Calculations on diffusion of the pair of substitutional P and a vacancy on Si sites along the (011) twin boundary in MnP-type NiSi with RPBE (remark: not checked against measurements) yield a migration barrier E_m, [100] direction of 1.41 eV, a migration barrier E_m, [01-1] direction of 1.41 eV, a minimum migration barrier over directions, relative to the bulk value of 0.03 eV and a migration barrier in the easiest direction minus the bulk's, plus the segregation energy of -0.23 eV.
Calculations on the reaction Si2H6* → 2 SiH3* on Ni-terminated δ-Ni2Si(100) (axes b < a < c) precovered with 2.9 PF3 per nm² (periodic surface cell of 1.05 square nanometres) with harmonic transition-state theory on r2SCAN+rVV10//rev-vdW-DF2 (remark: the same calculation in rev-vdW-DF2 missed its lab check on clean surfaces' barriers; the barrier may be too high, as the path starts above the reactants' lowest state; the saddle has no imaginary mode on a rigid slab; the layer rearranges into a higher form than its reference, and a lower one may exist; the barrier may be too low, as DFT didn't follow the whole path; an earlier saddle may be higher) yield a base-10 logarithm of the reaction probability per incident gas molecule at 300 °C, if not blocked by the layer of 0.0.
With transition-state theory on r2SCAN+rVV10, we obtain for the reaction Ca-O + H2 → Ca-H + H-O of one molecule with one Ca-O bond in CaMgSi2O6 in non-crystalline form (at one 2.24 Å bond picked for a low transition state, with the attacked Ca bonded to 5 O, and the leaving O to 1 Si, 1 Mg and 1 Ca at angles of 99° and 107° to the bond) (remark: not checked against measurements; a learned potential made the glass; other bonds change too; the search is unsure in glasses with a metal; the attacked bond doesn't fully break; no tunnelling or back reaction) a log10(k/s⁻¹) at 400 °C, with the molecule already next to the bond of 4.0, a log10 of the reaction rate per bond in s⁻¹ at 400 °C, in equilibrium with the gas at 1 bar of -2.6, a log10(k/s⁻¹) at 900 °C, with the molecule already next to the bond of 7.5 and a log10 of the reaction rate per bond in s⁻¹ at 900 °C, in equilibrium with the gas at 1 bar of 1.3.
With r2SCAN molecular dynamics, we obtain for the recoil ejection of Si from the surface of (2×1) Si(100) dimer surface with NH2–dimer–H units, NH2 consistently on the same side of the row (kick along the outward normal to Si, 4 Si-Si bonds to the surface, 3.49 Å below the highest atom, 1.18 nm² cell at 0 K, one trajectory at 13.48 eV recoil) a ΔPE at 56.91 fs of 8.35 eV, a ΔPE at 67.41 fs of 8.95 eV, a ΔPE at 80.35 fs of 9.62 eV, a ΔPE at 95.35 fs of 10.03 eV and a ΔPE at 109.57 fs of 10.24 eV.
Calculations on a zinc vacancy neighboring sulfur at the oxygen position in ZnO (charge 0, Cs symmetry, local vibrational mode: the 2nd highest of 4 found about its light atoms, mostly of atoms other than the defect's S, in a phonon gap) with RPBE at r2SCAN's lattice (remark: its lab check passed, but had no case like this) yield a mode frequency (harmonic) of 371 cm⁻¹.
Calculations on the reaction Al(N(CH3)2)(iPr-amd)* → Al(N(CH3)2)* + iPr-amd* on Al-terminated NiAl(100) (iPr-amd: N,N'-diisopropylacetamidinate) with rev-vdW-DF2 yield a breaking Al-N bond distance at the TS of 3.03 Å, a magnitude of the TS imaginary frequency with the slab atoms held fixed of 91 cm⁻¹ and a ZPE(TS) − ZPE(reactant state) of -0.04 eV.
With r2SCAN on r2SCAN+rVV10 geometries, we obtain for the reaction Si-O + NH3 → Si-NH2 + H-O of one molecule with one Si-O bond in amorphous HfSiO4 (at the bond with the lowest transition state found) (remark: barely checked against measurements; a learned potential made the glass; probably about 0.2 eV too low, to judge by coupled cluster on molecules; the search is unsure in glasses with a metal; the attacked bond doesn't fully break; includes the molecule's move from another atom, where it may react more easily) an activation energy relative to the molecule's lowest-energy state next to the bond of 1.68 eV.
Calculations on a gallium vacancy neighboring sulfur at the phosphorus position in GaP (charge -1, spin 1/2, about Cs symmetry, nucleus: P with 3 Ga at 2.33 to 2.37 Å, with the most spin, mean of 2 alike) with DD-PBE0 on HSE06 geometries yield a N↑ − N↓ in the atom's Voronoi cell of 0.308 electrons.